{"compound": "Ba₂PbWO₆ (barium lead tungsten oxide)", "space_group": "#87", "method": "DFT (PBE)", "remark": "doubtful: it includes the strain energy of another functional's geometry", "formation energy [eV/atom]": -2.5}
{"compound": "LiBaP (lithium barium phosphide)", "space_group": "#189", "system": "+2.4% biaxial strain in the (0001) plane", "method": "DFT (PBEsol)", "volume [Å³/atom]": 26}
{"compound": "Ti₅CN₄", "space_group": "#166", "system": "-3% biaxial strain in the (11-20) plane", "method": "DFT (PBEsol)", "volume [Å³/atom]": 9}
{"compound": "Cd₂SeTe", "space_group": "#5", "method": "PBE+D3", "energy relative to the C222 order [meV/atom]": 3.179}